Task: estimate the DFT-r2SCAN result for an O atom (bonded to 2 Ga and 1 Zn; 3.96 Å from the defect) at interstitial H (charge -1; as a hydroxyl; nearest metals Zn at 2.5 Å, In at 2.5 Å, In at 2.6 Å, Zn at 2.6 Å and In at 3.6 Å) in low-density a-InGaZnO4 (ρ = 5.24 g/cm³) (remark: not checked against measurements; a learned potential made the glass; metals trap two of the electrons, and in HSE06 such forms are almost never as stable as charge +1; includes a lasting rearrangement of the glass; without the cell's charged background, about 0.2 eV higher per unit of positive charge; with the core hole its sign may differ).
Answer: initial-state O 1s core-level binding energy shift relative to the O average in the defect-free film 0.15 eV and initial-state O 1s core-level shift (CLS) from the same atom's binding energy in the pristine structure 0.10 eV